Computed values

The reaction O-[C3H9Si]* + Ta(NMe2)5 → O-Ta(NMe2)4* + [C3H9Si]NMe2 (Ta(NMe2)5 = pentakis(dimethylamido)tantalum) at a full inhibitor layer of (dimethylamino)trimethylsilane (bound by SiMe3(NMe2) + H* → SiC3H9* + C2H7N; 2.8 per nm²) on a-SiO₂ with an OH site density of 4.1 sites/nm² (surface cell area 1.45 nm², p = 10 Pa) was studied in transition-state theory on r²SCAN+rVV10 (remark: not checked against measurements; from a constrained structure, not a true saddle; one patch of a glass that a learned potential made; the final products' energy is unknown; the slab has a lower form; with estimated vibrations), where its log10(net TOF / s⁻¹) at 150 °C, without competing reactions equals -38.5, its log10(net TOF / s⁻¹) at 250 °C, without competing reactions equals -31.7 and its log10(net TOF / s⁻¹) at 350 °C, without competing reactions equals -27.1.